[HSE06 on r²SCAN geometries] amorphous In-Ga oxide (In:Ga = 1:5), O atom (bonded to 2 In and 1 Ga at 1.86 to 2.13 Å), defect-free, quenched sample 8 (remark: such values missed their lab check; a learned potential made the glass): ¹⁷O C_Q = 5.40 MHz
[HSE06 on r²SCAN geometries] amorphous indium gallium oxide with an atomic In:Ga ratio of 1:1, O atom (bonded to 4 In; 3.56 Å from the defect) at an O vacancy holding one H (charge -1; as H on metal; the missing O was bonded to 4 In; nearest metals In at 2.0 Å, In at 2.1 Å, In at 2.3 Å, In at 2.4 Å and In at 3.8 Å) (remark: such values missed their lab check; a learned potential made the glass; it may ionize in a larger cell; metals trap two of the electrons, and in HSE06 such forms are almost never as stable as charge +1): ¹⁷O C_Q = 2.21 MHz
[HSE06 on r²SCAN geometries] amorphous indium gallium oxide with an atomic In:Ga ratio of 1:2, O atom (bonded to 1 In and 2 Ga; 3.53 Å from the defect) at an O vacancy holding one H (charge +1; as H on metal; the missing O was bonded to 1 In and 2 Ga; nearest metals Ga at 1.8 Å, Ga at 1.9 Å, In at 2.1 Å, Ga at 3.0 Å and Ga at 3.3 Å) (remark: such values missed their lab check; a learned potential made the glass): ¹⁷O C_Q = 5.57 MHz
[DFT-r2SCAN] a-In–Ga–Zn–O with cation ratio In:Ga:Zn = 1:3:2, O atom (bonded to 1 In and 2 Ga; 2.86 Å from the defect) at interstitial H (charge -1; as a hydroxyl; nearest metals Ga at 2.4 Å, Ga at 2.7 Å, Ga at 2.7 Å, Zn at 2.7 Å and Zn at 2.7 Å) (remark: such values missed their lab check; a learned potential made the glass; metals trap two of the electrons, and in HSE06 such forms are almost never as stable as charge +1; includes a lasting rearrangement of the glass): ¹⁷O C_Q = 6.03 MHz, asymmetry ηQ of the quadrupole coupling tensor = 0.41
[HSE06 on r²SCAN geometries] a-In–Ga–Zn–O with cation ratio In:Ga:Zn = 3:2:1, O atom (bonded to 1 In and 2 Ga at 1.82 to 2.10 Å), defect-free, quenched sample 4 (remark: such values missed their lab check; a learned potential made the glass): ¹⁷O C_Q = 4.94 MHz
[DFT-r2SCAN] amorphous gallium zinc oxide with an atomic Ga:Zn ratio of 1:2, O atom (bonded to 1 Ga and 3 Zn at 1.94 to 2.06 Å), defect-free, quenched sample 3 (remark: such values missed their lab check; a learned potential made the glass): ¹⁷O C_Q = -2.64 MHz, asymmetry ηQ of the quadrupole coupling tensor = 0.70
[DFT-r2SCAN] a-In–Ga–Zn–O with cation ratio In:Ga:Zn = 5:1:3, O atom (bonded to 2 In, 1 Ga and 1 Zn at 1.86 to 2.29 Å), defect-free, quenched sample 6 (remark: such values missed their lab check; a learned potential made the glass; the sign means little, as η is near 1): ¹⁷O C_Q = -2.72 MHz, asymmetry ηQ of the quadrupole coupling tensor = 0.92
[DFT-r2SCAN] a-In–Ga–Zn–O with cation ratio In:Ga:Zn = 1:4:1, O atom (bonded to 2 In and 1 Ga; to 1 In and 2 Ga without the defect; 1.51 Å from the defect) at an O vacancy (charge +2; the missing O was bonded to 1 In and 2 Ga; nearest metals Ga at 2.1 Å, In at 2.1 Å, Ga at 2.6 Å, Ga at 3.0 Å and In at 3.5 Å) (remark: such values missed their lab check; a learned potential made the glass): ¹⁷O C_Q = 4.92 MHz, asymmetry ηQ of the quadrupole coupling tensor = 0.12
[HSE06 on r²SCAN geometries] a-In–Ga–Zn–O with cation ratio In:Ga:Zn = 5:1:6, O atom (bonded to 1 In and 3 Zn; 3.17 Å from the defect) at interstitial H (charge -1; as H on metal; nearest metals Zn at 1.7 Å, Zn at 1.8 Å, Zn at 2.9 Å, Zn at 2.9 Å and In at 3.1 Å) (remark: such values missed their lab check; a learned potential made the glass; usually not the lowest form at this charge): ¹⁷O C_Q = 2.57 MHz
[HSE06 on r²SCAN geometries] a-In–Ga–Zn–O with cation ratio In:Ga:Zn = 2:3:1, O atom (bonded to 3 Ga; 2.81 Å from the defect) at an O vacancy holding two H (charge +2; as one H on metal and a hydroxyl; the missing O was bonded to 1 In and 2 Ga; nearest metals Ga at 1.9 Å, In at 1.9 Å, Ga at 3.1 Å, Ga at 3.2 Å and Ga at 3.6 Å) (remark: such values missed their lab check; a learned potential made the glass; includes a lasting rearrangement of the glass): ¹⁷O C_Q = -2.16 MHz
[HSE06 on r²SCAN geometries] amorphous InGaZnO4 cooled from the melt at 270 K/ps, O atom (bonded to 1 In and 2 Ga; 2.61 Å from the defect) at interstitial H (charge +1; as a hydroxyl; nearest metals Ga at 2.4 Å, Zn at 2.5 Å, Ga at 3.2 Å, Ga at 3.3 Å and In at 3.4 Å) (remark: such values missed their lab check; a learned potential made the glass): ¹⁷O C_Q = 5.15 MHz
[LAK on r²SCAN geometries] Ga2O3 (amorphous), O atom (bonded to 3 Ga; 3.21 Å from the defect) at interstitial H (charge +1; as a hydroxyl; nearest metals Ga at 2.4 Å, Ga at 2.7 Å, Ga at 3.1 Å, Ga at 3.3 Å and Ga at 3.3 Å) (remark: such values missed their lab check; a learned potential made the glass): ¹⁷O C_Q = 6.42 MHz